With r²SCAN, of the electrons alone, at long wavelengths, we obtain for Sc2Si4O11 [C2] a birefringence δ of 0.058 and a refr. index of 1.758.
Calculations on Cs2TlPbF6 [Fm-3m] with G₀W₀@r²SCAN yield a Fermi-level band narrowing in r2SCAN-based single-shot GW of 0.00 %, a r2SCAN+G0W0 occupied QP bandwidth of 0.48 eV and a quasiparticle renormalization factor Z at E$_{F}$ from G₀W₀ on top of r²SCAN of 0.51.
Calculations on In$_{6}$S$_{7}$ [P2$_{1}$/m] (temperature: 900, bands: hse06, carriers: holes, doping: 19) with r²SCAN's bands fitted to HSE06's (with spin-orbit coupling) yield a HSE06 band gap of the underlying bands, including spin–orbit coupling of 0.81 eV.
With HSE06, we obtain for NbKS$_{2}$ [P$\bar{6}$m2] a calculated band-gap energy of 1.36 eV.
With PBEsol, we obtain for MoZr$_{2}$N$_{2}$ [P4/nmm] a shear modulus G of 156 GPa and a tensile modulus of 391 GPa.
In experiments on BeSe (F-43m), the smallest direct gap is 5.5 eV (zincblende, direct gap at zone centre) and the density is 4.315 g/cm³ (sphalerite). With HSE06, we obtain for zinc-blende BeSe [F$\bar{4}$3m] a calculated smallest direct gap of 5.43 eV, a density of 4.28 g/cm^3 and an E$_{hull}$ (compound itself excluded from the hull) of -939 meV per atom.
Calculations on MnNi$_{2}$O$_{4}$ [Cmmm] (temperature: 300) with Boltzmann equation in r²SCAN+U (remark: without scattering by spins) yield a mean phonon thermal conductivity κ$_{ph}$ at 300 K calculated using r2SCAN with a Hubbard U correction of 18.3 W m⁻¹ K⁻¹, a lowest directional κ$_{L}$ at 300 K (r2SCAN+U, phonon BTE) of 12.61 W m⁻¹ K⁻¹ and a κ$_{L}$,max/κ$_{L}$,min at 300 K from the r²SCAN+U phonon BTE of 2.27.
With r²SCAN+rVV10, we obtain for a (0001) slab of MgSi$_{2}$P$_{2}$Cl$_{2}$ [R$\bar{3}$m] a valence band maximum below the vacuum level of 5.31 eV.
Calculations on InNb$_{6}$Si [Pm$\bar{3}$] with r2SCAN yield a formation energy from the elements of -0.21 eV per atom.
Calculations on ordered CdSnSb$_{1.5}$As$_{0.5}$ [C2] with HSE06+D3 yield a calculated band-gap energy of 0.35 eV.
Calculations on VCsO$_{3}$ [Pbcm] (temperature: 300) with r2SCAN yield a lattice thermal conductivity along the c axis at 300 K (BTE, r2SCAN) of 1.71 W m⁻¹ K⁻¹.
With PBEsol, we obtain for CdTi$_{2}$C MAX phase a density of 6.28 g/cm^3, an E$_{hull}$ (compound itself excluded from the hull) of 18 meV per atom and a density of states at the Fermi level of 0.56 per eV per atom.
Calculations on Ti3GeO8 [C222] with HSE06 yield a calculated band-gap energy of 4.05 eV.
Calculations on 1T-RhTe2 [P-3m1] with r²SCAN+rVV10 yield a shear modulus G of 21 GPa and a tensile modulus of 57 GPa.
Calculations on AlTiFe$_{2}$ [Fm$\bar{3}$m] with r2SCAN yield a calculated band-gap energy of 0.00 eV.
Calculations on InTi$_{2}$C MAX phase (spin-orbit: if heavy) with r2SCAN yield a ρ$_{ph}$(300 K) along the most conductive axis of 8.65 uOhm cm, a ratio of the largest to the smallest principal resistivity of 4.91, a r2SCAN Ziman electron-phonon resistivity at 77 K, SOC-corrected where applicable of 1.03 uOhm cm, a temperature coefficient of the phonon-limited resistivity at 300 K (r2SCAN, with any spin-orbit correction) of 0.431 % per K, a Drude relaxation time at 300 K (r2SCAN, with any spin-orbit correction) of 31.7 fs and a ħω_p (r2SCAN, incl. any SOC correction) of 3.62 eV.
With AMSET without the carriers' screening of phonons (r²SCAN's bands fitted to HSE06's, with spin-orbit coupling), we obtain for zinc-blende AlSb a p-type Seebeck coefficient S (10¹⁹ cm⁻³, 600 K, AMSET) of 346 uV/K, an inverse hole lifetime due to polar phonons in the impurity-free crystal at 600 K of 21.4 per ps, a fraction of hole scattering due to polar phonons in the pure crystal at 600 K of 81 % and an AMSET electrical conductivity at 600 K for a hole concentration of 10¹⁹ cm⁻³ of 151 S/cm.
Calculations on Mg2TiAlB8 [Pmmm] with r2SCAN yield a formation energy from the elements of -0.38 eV per atom.
Calculations on ScBiTe$_{3}$ [Pnma] (temperature: 300) with Boltzmann equation in r²SCAN+rVV10 yield a Tr(κ$_{L}$)/3 at 300 K from DFT (r2SCAN) and the Boltzmann transport equation of 1.00 W m⁻¹ K⁻¹, a 300 K lattice thermal conductivity (LTC) in the lowest-κ direction from r2SCAN Boltzmann transport calculations of 0.47 W m⁻¹ K⁻¹, a κ$_{L}$ anisotropy (max/min) at 300 K from the r²SCAN phonon BTE of 3.72, a mean ratio of phonon line width to phonon frequency at 300 K (DFT-BTE, r2SCAN) of 2.15 % and a relative coherence contribution to the lattice thermal conductivity at 300 K (BTE, r2SCAN) of 6.69 %.
Calculations on CuMgPt2O6 [Cmmm] with r²SCAN+U yield a density of 8.79 g/cm^3 and an E$_{hull}$ (compound itself excluded from the hull) of -22 meV per atom.
Calculations on BiPbK [Pnma] with r²SCAN+rVV10 yield a density of 6.42 g/cm^3, an E$_{hull}$ (compound itself excluded from the hull) of 61 meV per atom and a cohesive energy of 2.49 eV per atom.
Calculations on Ga$_{2}$AgSi$_{2}$AsP$_{4}$ [C2] (temperature: 300, grain: 50) with Boltzmann equation in the hybrid HSE06 yield a direction-averaged lattice thermal conductivity κ$_{lat}$ at 300 K from the HSE06 phonon BTE of 12.78 W m⁻¹ K⁻¹, a κ$_{L}$ along the lowest-κ direction at 300 K (HSE06, BTE) of 12.08 W m⁻¹ K⁻¹, a max/min LTC anisotropy at 300 K (DFT-HSE06 + BTE) of 1.13, a mean relative phonon linewidth at 300 K (BTE, HSE06) of 0.72 %, a coherence fraction κ$_{C}$/κ$_{L}$ at 300 K (HSE06, BTE) of 0.57 % and a HSE06 mean lattice thermal conductivity κ$_{lat}$ at 300 K including boundary scattering in 50 nm grains of 2.9 W m⁻¹ K⁻¹.
With r²SCAN+rVV10, we obtain for ordered Ga$_{2}$Ge$_{0.5}$Si$_{0.5}$As$_{2}$ [Imm2] a magnetic moment of 0.00 μ_B/atom.
With r2SCAN, we obtain for a (101) slab of TiAcO$_{3}$ [Pnma] a surface energy σ of 1.24 J/m².
With r²SCAN, from the optical spectrum, we obtain for Ti4Si2N7 [P-3m1] a Drude plasma frequency of 4.04 eV.
With r²SCAN+U, we obtain for Ti$_{2}$HfO$_{3}$ [P$\bar{6}$] an incompressibility of 169 GPa.
Calculations on Dy2Pt2Pb [P4/mbm] with r2SCAN yield an incompressibility of 106 GPa.
With HSE06, we obtain for Al$_{2}$GaLiGeAs$_{4}$ [R3m] a calculated smallest direct gap of 1.23 eV.
Calculations on Rb$_{2}$Fr$_{2}$Se [R$\bar{3}$m] with PBEsol yield an incompressibility of 5 GPa.
Calculations on SnAu$_{2}$CdS$_{4}$ [C2/c] with HSEsol yield a V/N of 23.1 Å³/atom.
With r²SCAN+rVV10, we obtain for ScCuSrTe$_{3}$ [Cmcm] an incompressibility of 47 GPa.
Calculations on FeMnO$_{3}$ [P2$_{1}$] with r²SCAN+U yield a shear modulus G of 63 GPa and a tensile modulus of 168 GPa.